Calculated properties

## Ba6ZrS8 in Fm-3m
DFT (r2SCAN) results
κ<sub>lat</sub> along the a axis at 300 K from the phonon Boltzmann equation in r2SCAN: 2.43 W/(m K)
b-axis lattice thermal conductivity at 300 K from the Boltzmann transport equation with r2SCAN: 2.43 W/(m K)
lattice thermal conductivity along the c axis at 300 K (BTE, r2SCAN): 2.43 W/(m K)
thermal-conductivity-weighted median phonon mean free path at 300 K from r2SCAN BTE calculations: 86.6 nm
isotope-pure κ<sub>ph</sub> at T = 300 K, averaged over directions (BTE, r2SCAN): 2.44 W/(m K)
τ<sub>4ph</sub>⁻¹/τ<sub>tot</sub>⁻¹ for heat-carrying modes (r2SCAN-BTE, T = 300 K): 5.1 %

## triclinic BaSrGdBiO<sub>6</sub> in P-1
DFT (r2SCAN) results
remark: without scattering by spins
κ<sub>lat</sub> along the a axis at 300 K from the phonon Boltzmann equation in r2SCAN: 2.01 W/(m K)
b-axis lattice thermal conductivity at 300 K from the Boltzmann transport equation with r2SCAN: 2.01 W/(m K)
lattice thermal conductivity along the c axis at 300 K (BTE, r2SCAN): 1.94 W/(m K)
isotope-pure κ<sub>ph</sub> at T = 300 K, averaged over directions (BTE, r2SCAN): 1.99 W/(m K)
lattice thermal conductivity along the most conductive direction at 300 K (BTE, r2SCAN): 2.14 W/(m K)

## triclinic BiTiNbO<sub>6</sub> in P1
DFT (r2SCAN) results
κ<sub>lat</sub> along the a axis at 300 K from the phonon Boltzmann equation in r2SCAN: 2.21 W/(m K)
b-axis lattice thermal conductivity at 300 K from the Boltzmann transport equation with r2SCAN: 2.02 W/(m K)
lattice thermal conductivity along the c axis at 300 K (BTE, r2SCAN): 2.80 W/(m K)
thermal-conductivity-weighted median phonon mean free path at 300 K from r2SCAN BTE calculations: 30.8 nm
isotope-pure κ<sub>ph</sub> at T = 300 K, averaged over directions (BTE, r2SCAN): 2.39 W/(m K)
τ<sub>4ph</sub>⁻¹/τ<sub>tot</sub>⁻¹ for heat-carrying modes (r2SCAN-BTE, T = 300 K): 11.0 %

## double perovskite Sr<sub>2</sub>CaMoO<sub>6</sub>
DFT (r2SCAN) results
κ<sub>lat</sub> along the a axis at 300 K from the phonon Boltzmann equation in r2SCAN: 2.18 W/(m K)
b-axis lattice thermal conductivity at 300 K from the Boltzmann transport equation with r2SCAN: 2.16 W/(m K)
lattice thermal conductivity along the c axis at 300 K (BTE, r2SCAN): 2.53 W/(m K)
thermal-conductivity-weighted median phonon mean free path at 300 K from r2SCAN BTE calculations: 25.9 nm
isotope-pure κ<sub>ph</sub> at T = 300 K, averaged over directions (BTE, r2SCAN): 2.32 W/(m K)
τ<sub>4ph</sub>⁻¹/τ<sub>tot</sub>⁻¹ for heat-carrying modes (r2SCAN-BTE, T = 300 K): 10.4 %

## monoclinic NaLiGa<sub>2</sub>Si<sub>4</sub>O<sub>12</sub> in C2
DFT (r2SCAN) results
κ<sub>lat</sub> along the a axis at 300 K from the phonon Boltzmann equation in r2SCAN: 3.18 W/(m K)
b-axis lattice thermal conductivity at 300 K from the Boltzmann transport equation with r2SCAN: 3.54 W/(m K)
lattice thermal conductivity along the c axis at 300 K (BTE, r2SCAN): 5.14 W/(m K)
thermal-conductivity-weighted median phonon mean free path at 300 K from r2SCAN BTE calculations: 20.6 nm
isotope-pure κ<sub>ph</sub> at T = 300 K, averaged over directions (BTE, r2SCAN): 4.03 W/(m K)
τ<sub>4ph</sub>⁻¹/τ<sub>tot</sub>⁻¹ for heat-carrying modes (r2SCAN-BTE, T = 300 K): 14.3 %

## monoclinic Mg<sub>2</sub>ZnTe<sub>3</sub> in Cc
DFT (r2SCAN) results
κ<sub>lat</sub> along the a axis at 300 K from the phonon Boltzmann equation in r2SCAN: 11.11 W/(m K)
b-axis lattice thermal conductivity at 300 K from the Boltzmann transport equation with r2SCAN: 10.25 W/(m K)
lattice thermal conductivity along the c axis at 300 K (BTE, r2SCAN): 11.17 W/(m K)
thermal-conductivity-weighted median phonon mean free path at 300 K from r2SCAN BTE calculations: 265.7 nm
isotope-pure κ<sub>ph</sub> at T = 300 K, averaged over directions (BTE, r2SCAN): 11.08 W/(m K)
τ<sub>4ph</sub>⁻¹/τ<sub>tot</sub>⁻¹ for heat-carrying modes (r2SCAN-BTE, T = 300 K): 16.0 %

## rhombohedral Li<sub>4</sub>SrP<sub>2</sub> in R-3m
r²SCAN+rVV10 results
κ<sub>lat</sub> along the a axis at 300 K from the phonon Boltzmann equation in r2SCAN: 4.49 W/(m K)
b-axis lattice thermal conductivity at 300 K from the Boltzmann transport equation with r2SCAN: 4.49 W/(m K)
lattice thermal conductivity along the c axis at 300 K (BTE, r2SCAN): 3.03 W/(m K)
thermal-conductivity-weighted median phonon mean free path at 300 K from r2SCAN BTE calculations: 25.8 nm
isotope-pure κ<sub>ph</sub> at T = 300 K, averaged over directions (BTE, r2SCAN): 4.07 W/(m K)
τ<sub>4ph</sub>⁻¹/τ<sub>tot</sub>⁻¹ for heat-carrying modes (r2SCAN-BTE, T = 300 K): 6.3 %

## monoclinic NaSbI<sub>4</sub> in C2/m
r²SCAN+rVV10 results
κ<sub>lat</sub> along the a axis at 300 K from the phonon Boltzmann equation in r2SCAN: 0.39 W/(m K)
b-axis lattice thermal conductivity at 300 K from the Boltzmann transport equation with r2SCAN: 1.50 W/(m K)
lattice thermal conductivity along the c axis at 300 K (BTE, r2SCAN): 0.62 W/(m K)
thermal-conductivity-weighted median phonon mean free path at 300 K from r2SCAN BTE calculations: 8.5 nm
isotope-pure κ<sub>ph</sub> at T = 300 K, averaged over directions (BTE, r2SCAN): 0.82 W/(m K)
τ<sub>4ph</sub>⁻¹/τ<sub>tot</sub>⁻¹ for heat-carrying modes (r2SCAN-BTE, T = 300 K): 14.1 %